AgTlSnCl<sub>5</sub>F (P1); optB88-vdW; E<sub>mix</sub> (ref. AgTlSnF<sub>6</sub> and AgTlSnCl<sub>6</sub>, both P312) -18.87 meV per atom